DFT results

Compound, Space group, Case, Method, Ionization energy [eV]
Bi2O2S, No. 58, "(100) surface, 3.8 Å film", r²SCAN, 5.2